{"formula": "Mn_Si substitutional defect at the (110) twin boundary of MnP-type NiSi", "case": "solute concentration per unit boundary area: 1.47 nm⁻²", "xc": "RPBE", "remark": "not checked against measurements", "segregation energy from the same sort of site in bulk NiSi (negative if bound) at the most stable site [eV]": -0.73}